Calculated properties

According to r2SCAN+rVV10, CdCu₂SeSnTe₃ [Cm, no. 8] has a C44 of 28.4 GPa, a C55 of 27.6 GPa, a C66 of 12.4 GPa, a C15 of -0.5 GPa, a C25 of 0.3 GPa and a C35 of -0.1 GPa.